We ran r²SCAN on Y$_{5}$InGe$_{2}$ (space group I4/mcm) and found that its volume scaling exponent of the magnetic moment is -0.80 and its K is 62.3 GPa.
We ran r²SCAN+rVV10 on Sr3InO (space group Pm-3m) and found that its volume scaling exponent of the magnetic moment is 0.62 and its K is 44.1 GPa.
When Ni$_{2}$AlO$_{4}$ (space group Fd$\bar{3}$m) is calculated with r²SCAN+U, the volume scaling exponent of the magnetic moment is 0.56 and the K is 208 GPa.
When Ce$_{2}$Ir$_{7}$ (space group R$\bar{3}$m) is calculated with r²SCAN, the volume scaling exponent of the magnetic moment is 10.4 and the K is 233 GPa.
We ran r²SCAN+rVV10 on V$_{2}$WSe$_{2}$S$_{4}$ (space group P3m1) and found that its volume scaling exponent of the magnetic moment is 0.61 and its K is 32.9 GPa.
When Zr6MnGe2 (space group P-62m) is calculated with r²SCAN, the volume scaling exponent of the magnetic moment is 1.67 and the K is 108 GPa.
We ran r²SCAN on MnFe2 (space group C2/m) and found that its volume scaling exponent of the magnetic moment is 0.89 and its K is 110 GPa.
When Cu3MgFe2O8 (space group R-3m) is calculated with r²SCAN+U, the volume scaling exponent of the magnetic moment is 0.21 and the K is 189 GPa.
When NiPdAg (space group P4/nmm) is calculated with r²SCAN, the volume scaling exponent of the magnetic moment is 0.72 and the K is 149 GPa.
When Sr$_{2}$Ir$_{2}$O$_{7}$ (space group Imma) is calculated with r²SCAN, the volume scaling exponent of the magnetic moment is 0.87 and the K is 162 GPa.
When Y$_{3}$Fe$_{8}$Co (space group R$\bar{3}$m) is calculated with r²SCAN, the volume scaling exponent of the magnetic moment is 0.71 and the K is 111 GPa.
We ran r²SCAN on Pt$_{2}$MnAl (space group I4/mmm) and found that its volume scaling exponent of the magnetic moment is 0.37 and its K is 190 GPa.
When Mn2CuAl3 (space group Cmmm) is calculated with r²SCAN, the volume scaling exponent of the magnetic moment is 1.10 and the K is 110 GPa.
We ran r²SCAN on quaternary Heusler CrFeCoGa and found that its volume scaling exponent of the magnetic moment is 1.88 and its K is 132 GPa.
When Zr$_{3}$MnN (space group Cmcm) is calculated with r²SCAN, the volume scaling exponent of the magnetic moment is 0.78 and the K is 119 GPa.
We ran r²SCAN on Sc$_{3}$O (space group R$\bar{3}$c) and found that its volume scaling exponent of the magnetic moment is 0.10 and its K is 92.8 GPa.
We ran r²SCAN+rVV10 on ordered Y$_{2}$Se$_{0.25}$S$_{0.75}$ (space group R$\bar{3}$m) and found that its volume scaling exponent of the magnetic moment is 1.56 and its K is 63.8 GPa.
We ran r²SCAN on LaCo$_{12}$B$_{6}$ (space group R$\bar{3}$m) and found that its volume scaling exponent of the magnetic moment is 1.60 and its K is 212 GPa.
We ran r²SCAN on MnRuAl12 (space group Amm2) and found that its volume scaling exponent of the magnetic moment is 12.4 and its K is 107 GPa.
We ran r²SCAN on BaFeIrAs$_{2}$ (space group I$\bar{4}$m2) and found that its volume scaling exponent of the magnetic moment is 0.39 and its K is 75.4 GPa.
When C$_{16}$H$_{12}$CoN$_{2}$O$_{4}$ (space group Cc) is calculated with r²SCAN+rVV10, the volume scaling exponent of the magnetic moment is -0.02 and the K is 8.7 GPa.
When Hf2CrAl3 (space group P63/mmc) is calculated with r²SCAN, the volume scaling exponent of the magnetic moment is 0.87 and the K is 123 GPa.
We ran r²SCAN on Ti3Mn8In (space group Cm) and found that its volume scaling exponent of the magnetic moment is 1.57 and its K is 71.9 GPa.
When K3EuSi2O7 (space group P63/mmc) is calculated with r²SCAN, the volume scaling exponent of the magnetic moment is 0.16 and the K is 93.1 GPa.
We ran r²SCAN on V$_{2}$MoFe (space group Fm$\bar{3}$m) and found that its volume scaling exponent of the magnetic moment is 3.06 and its K is 164 GPa.
When FeCo$_{3}$Si$_{4}$ (space group R3) is calculated with r²SCAN, the volume scaling exponent of the magnetic moment is 3.43 and the K is 222 GPa.
When Sc$_{4}$TiZn$_{5}$ (space group P4/mmm) is calculated with r²SCAN, the volume scaling exponent of the magnetic moment is 1.11 and the K is 87.0 GPa.
We ran r²SCAN on Nb$_{6}$PdGa (space group Pm$\bar{3}$) and found that its volume scaling exponent of the magnetic moment is 0.96 and its K is 183 GPa.
When Fe$_{2}$Ni$_{7}$ (space group P$\bar{6}$2m) is calculated with r²SCAN, the volume scaling exponent of the magnetic moment is 0.63 and the K is 206 GPa.
When Sc$_{3}$Zr$_{2}$Ni$_{2}$ (space group C2/m) is calculated with r²SCAN, the volume scaling exponent of the magnetic moment is 2.11 and the K is 85.0 GPa.
When Mn$_{3}$Ni$_{4}$Ga (space group I4/mmm) is calculated with r²SCAN, the volume scaling exponent of the magnetic moment is 0.51 and the K is 155 GPa.
We ran r²SCAN on CaY$_{3}$Al$_{2}$ (space group Pmma) and found that its volume scaling exponent of the magnetic moment is 1.12 and its K is 50.2 GPa.